Calculated properties

We ran r2SCAN meta-GGA on KRuO3 (potassium ruthenium oxide) (P4/mmm) and found that its DOS near E_F (about ±0.2 eV) is 0.740 states/eV per atom, its intraband plasma frequency ω_p (isotropic average) is 5.066 eV, its intraband plasma energy for polarisation parallel to the basal plane is 5.105 eV, its Drude ħω_p (c-axis component) is 4.988 eV, its direction-averaged resistivity scaling figure of merit (ρ_0λ) is 7.983 10⁻¹⁶ Ω m² and its product of resistivity and electron mean free path in the ab plane is 7.911 10⁻¹⁶ Ω m².
When LaPt2Si (lanthanum platinum silicide) (R-3m) is calculated with vdW-DF2, the DOS near E_F (about ±0.2 eV) is 0.596 states/eV per atom and the mean Fermi velocity ⟨v_F⟩ is 5.481 10⁵ m/s.